Simulation summary

When a 3-fold supercell of the molybdenum Σ3(112) grain boundary containing interstitial carbon at position 2 is calculated with r²SCAN, the segregation energy per defect is -1.58 eV, the boundary energy is -0.0100 J/m² and the excess volume is 0.233 Å.

When atomic oxygen on the Ni(111) surface following a 30 L O$_{2}$ exposure at 400 K is calculated with kinetic Monte Carlo on the mean of r2SCAN and BEEF-vdW (remark: a bulk oxide is more stable), the oxygen coverage is 0.41 ML.

We ran r2SCAN (our DFT code, on a learned potential's structure, grain ang: 15, mesh ang: 32) on a Σ3(111) grain boundary in Mo with O for its roomy atom, in a 2-fold cell and found that its segregation energy per defect is -0.0900 eV and its boundary energy is 2.00 J/m².

When the Ru (20$\bar{2}$1) grain boundary with C at interstitial site 1 is calculated with r2SCAN (our DFT code, on a learned potential's structure), the specific resistance is 0.558 fΩ m².

When a-Ti$_{0.50}$Si$_{0.50}$/Si interface model 22 with B_Si in plane 4 (site 2, 4 Si in the first shell) is calculated with HSE06+SOC, the segregation energy from the bulk is -0.46 eV and the shift of the electron barrier is 0.930 eV.

We ran r2SCAN (our DFT code, four layers) on O on Re–Os–Re(0001) under -1% strain and found that its O adsorption energy at 1/4 ML is -3.72 eV and its upright O vibration at 1/4 ML is 547 cm⁻¹.

When the amorphous Ti$_{0.50}$(Si,Ge)0.50 contact to Si$_{0.5}$Ge$_{0.5}$ with Si replaced by Sb at film site 4 (sample 3, neighbouring atoms 5 Ti, 1 Ge and 1 Si) is calculated with HSE06 (VASP, unrelaxed, k points: 2, spin orbit: False), the segregation energy from the bulk is -1.30 eV and the shift of the electron barrier is -0.059 eV.

When the S-doped Cu Σ13(510) GB (interstitial site 1) is calculated with LDA (SIESTA, on a learned potential's structure, single-ζ), the specific resistance is 0.466 fΩ m².

We ran HSE06+SOC on the a-Ti$_{0.50}$(Si,Ge)0.50/Si$_{0.5}$Ge$_{0.5}$ junction (sample 7) with one Ge atom of the amorphous film (site 3, next to 1 Ti and 3 Si) replaced by As and found that its segregation energy from the bulk is -1.21 eV and its shift of the electron barrier is -0.126 eV.

When oxygen on Cu(111) at +5% strain is calculated with RPA (VASP, free layers: 2, k points: 12, layers: 4), the O adsorption energy at 1/4 ML is -1.82 eV.

When a (10-13) grain boundary in Ru is calculated with LDA (CP2K, unrelaxed, basis: double-ζ polarised, grid ry: 600, mesh ang: 28, reach ang: 12, transmission mesh ang: 130), the specific resistance is 0.314 fΩ m².

We ran HSE06+SOC on a-Mo$_{0.33}$Si$_{0.67}$/Si interface model 2 with Sb_Si in plane 5 (site 1, 4 Si in the first shell) and found that its segregation energy from the bulk is -0.47 eV and its shift of the electron barrier is -1.113 eV.

When O$_{2}$/Pt(111) (strain ε = +2%, θ$_{O}$ = 1/4 ML) is calculated with BEEF-vdW (VASP, free layers: 2, k points: 12, layers: 6, spin orbit: False), the O2 dissociation barrier is 0.40 eV, the O2 dissociative adsorption energy is -1.12 eV and the work function before O2 arrives is 6.11 eV.

When the O–Si⁴⁺–O migration pathway of helium around site 15 at the interface between Si(110) and SiO$_{2}$ (model A, Si–O–Si angles of 134° and 164°) is calculated with HSE06, the formation energy relative to the atom in crystalline Si is -1.24 eV.

We ran r2SCAN (VASP, relaxed, k points: 4, spin orbit: False) on a-Pt$_{0.50}$Si$_{0.50}$/Si interface model 3 with As_Si in plane 4 (site 1, 4 Si in the first shell) and found that its segregation energy from the bulk is -0.69 eV, its shift of the electron barrier is -0.937 eV and its volume added by the dopant is 1.83 Å³.

When In for Si in the film (site 22, with 8 Ti and 2 Si as neighbours) at a contact of amorphous Ti0.50Si0.50 on Si, wide sample 4 is calculated with r²SCAN, the volume added by the dopant is 5.95 Å³, the energy left once the dopant is taken out is 0.00058 eV and the volume change left once the dopant is taken out, in size is 0.56 Å³.